Computed values

[HISS] IrCo5Ag2 (space group Amm2), +0.5% uniaxial strain along [001]: theoretical electronic band gap = 0.00 eV
[PET-OMat-S (machine-learned potential)] TaPd₄Au₃ (space group I4/mmm): cell volume per atom = 16.5 Å3/atom
[DFT (PBEsol)] MnFe₂Ni (space group P4/mmm), +0.8% biaxial strain parallel to (001) (remark: doubtful): cell parameter a = 2.462 Å, cell length c = 6.983 Å, density ρ = 8.840 g/cm^3, average nearest-neighbour interatomic distance = 2.452 Å, shortest Fe–neighbor distance in the first coordination shell = 2.449 Å, longest center-to-vertex distance in the Fe coordination polyhedron = 2.482 Å
[DFT-LDA] Mg₃PdAu₅Zn₃ (space group Imm2): density of states N(E) averaged over approximately EF ± 0.4 eV = 0.254 states/eV per atom
[DFT (PBEsol)] ordered Hf₀.₂₅Zr₀.₇₅O₂ (space group P4̄m2) (remark: without LO-TO splitting): highest Γ-point phonon frequency = 651 1/cm
[SevenNet-l3i5 (machine-learned potential)] ordered Ba₀.₇₅Ca₀.₂₅S (space group Pmma): cell volume per atom = 31.5 Å3/atom
[HSE06 hybrid DFT] Y2ScIrAl3Sn2 (space group Amm2): cell volume per atom = 20.9 Å3/atom
[HSEsol] C₂₄H₁₄N₂O₂Se₂ (space group P2₁/c): theoretical electronic band gap = 1.60 eV
[r2SCAN meta-GGA] Cs₂CaZn₂S₄ (space group C2/m): theoretical electronic band gap = 3.09 eV
[GW (G0W0 from HSE06)] Cs₂TaOBr₅ (space group I4mm): theoretical electronic band gap = 4.89 eV
[HSEsol+SOC] TlSe-type In₀.₅Ga₀.₅Se, +1.2% biaxial strain parallel to (001) (remark: doubtful: the gap is so narrow that the bands may be crossed or inverted): theoretical lowest direct bandgap = 0.130 eV
[HISS] Pd3S (space group Cmcm), -1.5% uniaxial strain along [100]: density of states N(E) averaged over approximately EF ± 0.2 eV = 0.163 states/eV per atom
[HISS] FeRh₂S₄ (space group P1̄), under uniaxial strain of +2% in the [001] direction (remark: doubtful: the result may owe much to the strain of another method's geometry): largest on-site spin moment = 1.767 μ_B
[DD-r2SCANH] Sn₂BO₃Br (space group P321): theoretical lowest direct bandgap = 4.101 eV
[DD-r2SCANH] Pb₂CdSnS₄ (space group R3̄m): theoretical lowest direct bandgap = 0.861 eV
[r2SCAN meta-GGA] Sc₅CuSe₆S₂ (space group R3m), +1% biaxial strain parallel to (0001): cell volume per atom = 23.8 Å3/atom
[rVV10] C4N5Se3 (space group P-1), -1% biaxial strain in the (001) plane: cell volume per atom = 14.5 Å3/atom
[rev-vdW-DF2] Cu3VO4 (space group P-3m1) (remark: doubtful): hole conductivity effective mass (directional harmonic mean) = 3.557 m0
[r2SCAN meta-GGA] NiPtAl₂ (space group P4/mmm), at the lattice parameters of RhPtAl₂: magnetization M = 0.00 μB per atom
[HSE06 hybrid DFT] CrAl₃ (space group I4/mmm), under uniaxial strain of -1% in the [001] direction (remark: not the ground state): density of states N(E) averaged over approximately EF ± 0.2 eV = 0.236 states/eV per atom, DOS spin polarization near EF = -30.22 %, largest on-site spin moment = 3.125 μ_B
[r2SCAN+D3(BJ)-ATM] Ca6SO2Br6 (space group P-31m): static dielectric constant κ = 11.0
[DFT (PBEsol)] NbPdSi (space group Pnma), (010) in-plane biaxial strain of +2.4%, no out-of-plane cell relaxation: density of states N(E) averaged over approximately EF ± 0.4 eV = 0.583 states/eV per atom, ΔE vs. the undeformed cell = 22.82 meV atom⁻¹, average in-plane stress (tensile positive) = 9.614 GPa
[PET-OMat-S (machine-learned potential)] Ta₆Mo (space group I4/mmm), -4.5% biaxial strain parallel to (110): cell volume per atom = 17.2 Å3/atom
[DFT (PBEsol)] UIn3 (space group Pm-3m) (remark: not the ground state): magnetization M = 0.63 μB per atom
[MS-B86bl] V₃Cu (space group Cmmm): cell volume per atom = 12.9 Å3/atom
[HSE06 hybrid DFT] SrIr₂P₂ (space group I4/mmm), under uniaxial strain of +3% in the [110] direction: theoretical electronic band gap = 0.00 eV
[r2SCAN meta-GGA] Rb₂AuBi (space group Cmcm) (remark: without LO-TO splitting): highest Γ-point phonon frequency = 148 1/cm
[r2SCAN meta-GGA] Sc₃O₄Br (space group P4/mmm), at the lattice parameters of Lu₃O₄Br: theoretical lowest direct bandgap = 2.438 eV
[PBEsol+DMFT] PtRh₄ (space group I4/m): max. long-lived d moment (PM state) = 0.154 μ_B, largest instantaneous d-shell magnetic moment = 1.319 μ_B, quasiparticle mass enhancement 1/Z = 1.203
[HSE06 hybrid DFT] Ag15P4S16Cl3 (space group I-43d), -3% biaxial strain in the (110) plane: theoretical lowest direct bandgap = 2.566 eV, ΔE vs. the undeformed cell = 6.346 meV atom⁻¹, average in-plane stress (tensile positive) = -1.491 GPa
[r2SCAN meta-GGA] Fe₂Co₄AlZn (space group P4/nmm): density of states N(E) averaged over approximately EF ± 0.4 eV = 0.607 states/eV per atom, DOS spin polarization near EF = -41.09 %, largest on-site spin moment = 2.865 μ_B
[rev-vdW-DF2] LiFeI4 (space group P2/m), spins alternating (010) planes: cell volume per atom = 31.1 Å3/atom